HSE06@PBE gives a (11-20)-oriented B3AlN4 surface (#156) (6.7 Å film) a calculated band gap of 3.50 eV.
PET-OMat-S (machine-learned potential) predicts that neutral H in an interstitial position (H_i) in ZnO (36-atom cell, Zn-rich) has a formation energy of 1.05 eV.
HSE06 gives a (11-20)-oriented Ga2AlAs2Sb surface (#156) (8.2 Å film) an electron affinity of 3.80 eV.
B3LYP gives GeSb2S4 (#160) a calculated widest gap near the Fermi level of 0.656 eV and a calculated gap between filled and empty levels of 0.656 eV.
LDA predicts that a neutral vacancy on the Sn sublattice (V_Sn) (site 2 of 3) in Sn3Si5Ge8 (#1) (32-atom cell, from the pure elements) (remark: doubtful: it includes the strain energy of another functional's geometry) has a formation energy of 3.46 eV.
PBEsol+D3(BJ) gives the (0001) surface of dhcp Al (P63/mmc) (11.8 Å film) a density of states within about 0.2 eV of the Fermi level of 0.476 states/eV per atom.
SevenNet-l3i5 (machine-learned potential) predicts that Hf2Ti2CN (Cmmm) has a formation energy of -0.98 eV per atom.
r2SCAN+rVV10 gives LaNi2B2C (#139) a density of states within about 0.2 eV of the Fermi level of 0.362 states/eV per atom.
PBE+D3(BJ) predicts that a neutral vacancy on the S sublattice (V_S) in Ta2Se3S (#156) (24-atom cell) has a density of states within about 0.4 eV of the Fermi level of 0.480 states/eV per atom.
r²SCAN gives Si5GeN8 (I-4) a shear modulus (Hill average) of 154.4 GPa, a Young's modulus (Hill average) of 387.6 GPa, an energy of mixing from Ge3N4 and Si3N4 in the I-43d structure of 4.124 meV/atom, a Poisson's ratio (Hill average) of 0.255, a Vickers hardness (empirical estimate) of 23.32 GPa and a longitudinal speed of sound in a polycrystal of 10.94 km/s.
PBE predicts that a (100)-oriented Ta4RuNi surface (#97) (6.3 Å film) has a work function of 3.92 eV.
PBEsol gives a (010)-oriented Si2GeN4 surface (#11) (7.4 Å film) (remark: doubtful: it includes the strain energy of another functional's geometry) a surface energy of 2.64 J/m².
PBEsol gives Pb2Ge2Se2STe3 (#8) (remark: doubtful: it includes the strain energy of another functional's geometry) an energy of mixing from Pb2Ge2Se3Te3 and Pb2Ge2S3Te3 in the Cm structure of -4.697 meV/atom.
PBE gives the (11-20) surface of MgZnO2 (P3m1) (4.9 Å film) an ionization energy of 5.67 eV.
PBE gives GaAl2AsSb2 (#156) a volume of 27.9 Å³ per atom.
PBE gives a neutral vacancy on the O sublattice (V_O) in paratellurite (TeO2) (24-atom cell) a largest shift of a host atom of 0.230 Å.
PBEsol predicts that Ge incorporated on the C sublattice (Ge_C) in TaMoCN (#160) (1 in 7) has a substitution energy of 2.77 eV.
PBE gives the (100) surface of CoPtNi (P4/nmm) (3.9 Å film) a work function of 4.46 eV.
PBEsol gives a 2D sheet of Ga4Se3S (remark: doubtful) an ionization energy of 6.02 eV.
r²SCAN predicts that Ti2NiSn (#40) has a density of states at the Fermi level of 0.831 states/eV per atom.
PBE0+D4 predicts that S incorporated on the N sublattice (S_N) in a sheet of BN (1 in 16) has a calculated widest gap near the Fermi level of 3.518 eV, a calculated gap between filled and empty levels of 1.958 eV, a net spin moment of the cell of 1 μB and a largest spin moment on one atom of 0.047 μB.
rev-vdW-DF2 gives Cd substituting for Al in Ge2SbAlTe5 (P3m1) (1 in 4) (remark: doubtful: it includes the strain energy of another functional's geometry) a substitution energy of 0.51 eV.
PBEsol predicts that Bi substituting for Sn (next to 11 Ag and 1 Cu) in Ag5CuSn2 (P21/m) (12.5% Bi) has a lattice constant a of 5.924 Å, a lattice constant b of 4.688 Å, a lattice constant c of 10.19 Å, a mean distance from the doped site to its 12 nearest neighbours of 2.997 Å and a change in volume per atom of 1.194 %.
PBEsol predicts that SiGeC2 (#115) has a calculated smallest direct gap of 1.346 eV.
SevenNet-l3i5 (machine-learned potential) predicts that the (0001) surface of Ta2MoCo9 (R-3m) (12.3 Å film) has a surface energy of 2.16 J/m².
PBE gives a (001)-oriented Ru2Pt surface (#71) (16.3 Å film) a density of states within about 0.2 eV of the Fermi level of 1.269 states/eV per atom.
PBE gives the (001) surface of RuNiGeSi (P21) (4.7 Å film) (remark: doubtful: it includes the strain energy of another functional's geometry) a surface energy of 1.49 J/m².
rev-vdW-DF2 predicts that Ge2PBr (Pmn21) has a lattice constant a of 3.766 Å, a lattice constant b of 10.99 Å, a lattice constant c of 4.520 Å, a density of 4.546 g/cm³, a mean distance to the nearest neighbour of 2.501 Å and a mean spacing of the layers of 10.99 Å.
PBEsol predicts that a (001)-oriented ZrPtSi surface (#62) (15.1 Å film) has a surface energy of 2.60 J/m².
PBEsol gives Te incorporated on the Br sublattice (Te_Br) in LiBr (#139) (under +2% of biaxial strain in the (001) plane, 1 in 16) (remark: doubtful: it includes the strain energy of another functional's geometry) a substitution energy of 3.37 eV.
PBE predicts that a neutral H interstitial in Rh2O3 (R-3c) (40-atom cell) has a largest shift of a host atom of 0.514 Å.
MACE-MPA-0 (machine-learned potential) gives a (11-20)-oriented A-La2O3 surface (7.8 Å film) a surface energy of 0.99 J/m².